amorphous Al2O3 bearing 7.2 OH per nm², with adsorbed F2 (coverage 0.90 × 10¹⁴ cm⁻², molecular state) was studied in r²SCAN+rVV10 (remark: one small patch, and a learned potential made the glass; the surface is metastable, as it has a lower form; at best metastable, as a reacted form is lower in r2SCAN+rVV10), where its shortest bond from adsorbate F to surface O equals 1.89 Å, its shortest hydrogen bond (O-H···F, from the surface's H to the acceptor) equals 1.74 Å and its largest change in F-F bond length on adsorption equals 0.240 Å.